First-principles data

crystal	space group	case	theory	remark	total spin magnetic moment of the cell [μ_B]	maximum local spin moment [μ_B]
Mn3Cd2Te5	Cm	chromium on the manganese site (Cr_{Mn}) (site 3 of 3), substituted fraction x = 1/9	GGA-PBEsol	not the ground state	43.99	4.295